amorphous TiO2 with 4.1 OH/nm², MoCl5 adsorbed on a full inhibitor layer of 3-hexyne (bound by hexyne + H* → C6H11*; 2.7 per nm²), less one molecule per cell,, lateral cell area: 1.46 nm² by r²SCAN+rVV10 (remark: one patch of a glass that a learned potential made) → shortest distance from the molecule's Cl to the surface's Ti 2.65 Å, shortest distance from the molecule's Mo to an inhibitor's C 2.38 Å, height of the precursor's Mo above the undisturbed layer's top heavy atom -1.1 Å, net Bader charge of the adsorbed molecule -0.61 e
initially clean, siloxane-terminated α-quartz SiO2(0001) surface after adsorption of 7.0 HF molecules per nm², removal of one surface atom as H2O(g), lateral cell area of 1.44 nm² by HSE06//r²SCAN+rVV10 (remark: not checked against measurements; a rebuilt layer, which a real surface needn't reach; an upper bound) → removal energy (at the easiest site found, with any ligands taken from the surface) 0.02 eV
complexation equilibrium [Cu(H2O)6]²⁺ + C3H3N2⁻ ⇌ [Cu(C3H4N2)(OH)(H2O)3]⁺ + 2 H2O in water, ligand, in any protonation state: imidazole by ωB97M-V/SMD//B3LYP-D4 with no outer waters (remark: this method missed its lab check; the method's mean absolute error on like measurements is 8.1 log units) → log10 of the binding constant at 25 °C 18.1, standard Gibbs energy of reaction at 25 °C -103.5 kJ/mol
W2C (space group P-31m), H migration by the interstitial mechanism by r²SCAN+rVV10 on rescaled r²SCAN geometries (remark: not checked against measurements; reaching this path from the most stable site may cost more) → migration barrier for diffusion within the (001) plane (without zero-point energy) 0.36 eV, migration barrier for diffusion within the (001) plane (with zero-point energy from r2SCAN) 0.45 eV
Re (space group P6_3/mmc), bound vacancy–hydrogen pair, H adjacent to 3 Re by r²SCAN+rVV10 on rescaled r²SCAN geometries → binding energy of interstitial H to the vacancy (positive if they attract, without zero-point energy) 0.42 eV, binding energy of interstitial H to the vacancy (positive if they attract, with zero-point energy from r2SCAN) 0.39 eV
the reaction Rh(acac)(cod)(g) + 11 HCOOH(g) → Rh(s) + 24 CO(g) + 41/2 H2(g), acac: acetylacetonate, cod: 1,5-cyclooctadiene by rev-vdW-DF2 (remark: this method missed its lab check, putting depositions too far uphill) → electronic reaction energy 30.85 eV, reaction free energy with each gas at 1 bar (200 °C) 3.70 eV, reaction free energy with each gas at 1 bar (300 °C) -0.83 eV, reaction free energy with each gas at 1 bar (400 °C) -5.39 eV
two-atom system of uncharged Ne and Xe in free space, lowest state found, referenced to the free atoms by scalar-relativistic LDA (remark: the same calculation in r2SCAN missed its lab check on noble gases' repulsion below 80 eV) → interaction energy (0.5 Å apart) 1042.9 eV, interaction energy (0.6 Å apart) 606.7 eV, interaction energy (0.7 Å apart) 378.4 eV, interaction energy (0.8 Å apart) 237.4 eV, interaction energy (0.9 Å apart) 147.9 eV, interaction energy (1 Å apart) 93.38 eV
Y,Gd-codoped polar orthorhombic (Pca2_1) Hf0.5Zr0.5O2 with Y on 3.12% and Gd on 3.12% of the cation sites and compensating vacancies on 1.56% of the O sites, zero stress, single Hf15Zr15YGdO63 SQS, single domain, axis 1 ∥ long axis, axis 3 ∥ P (fluorite reference) by r²SCAN+rVV10 → clamped-ion piezoelectric constant e33 0.59 C/m², internal-strain part of the piezoelectric constant e33 -2.09 C/m², clamped-ion elastic constant C33 428 GPa
TiN(111) capped with a complete NH layer in place of the next N layer, reaction N-H* + MoCl5 → N-MoCl4* + HCl, 0.93 nm² slab cell, gas phase at 10 Pa by transition-state theory on r²SCAN+rVV10 (remark: not checked against measurements) → Arrhenius activation energy of desorption of the gaseous product (250 °C) 0.38 eV, log10 of the prefactor of desorption of the gaseous product in s⁻¹ (250 °C) 16.0, log10 of the rate constant of desorption of the gaseous product in s⁻¹ (250 °C) 12.3
complexation reaction [NiF2(H2O)4] + F⁻ ⇌ [NiF3(H2O)3]⁻ + H2O in aqueous solution by ωB97M-V/SMD//B3LYP-D4 with no outer waters (remark: this method missed its lab check; the method's mean absolute error on like measurements is 8.1 log units) → log10 of the binding constant at 25 °C 7.7, standard Gibbs energy of reaction at 25 °C -43.9 kJ/mol
reaction TaCl5(NH3)(g) + e⁻ → TaCl4(NH3)⁻(g) + Cl(g) by r²SCAN-D4//ωB97X-D3(BJ) (remark: not checked against measurements) → thermochemical threshold energy at 0 K 2.49 eV
IrAl (space group Pm-3m), unsupported 1.06-nm-thick nanosheet with (110) faces, made, 5-atomic-layer slab, ordered F adsorption on the top side at a coverage of 7.9 × 10¹⁴ atoms/cm², conduction along [1-10] at 300 K by RPBE on rescaled r²SCAN geometries (remark: not checked against measurements) → ballistic conductance per width (Fermi level shifted by -0.2 eV) 5.36 G₀/nm, ballistic conductance per width (Fermi level shifted by -0.1 eV) 5.09 G₀/nm, ballistic conductance per width (Fermi level shifted by +0.1 eV) 4.59 G₀/nm, ballistic conductance per width (Fermi level shifted by +0.2 eV) 3.99 G₀/nm